Calculated properties

GaF3(OH)(H2O)⁻ (aq), TBP geometry, singlet
functional: B3LYP-D4/C-PCM with no outer waters
shortest bond length from Ga to F: 1.839 Å
longest bond length from Ga to F: 1.867 Å
bond length from Ga to hydroxide: 1.845 Å
bond length from Ga to water: 2.296 Å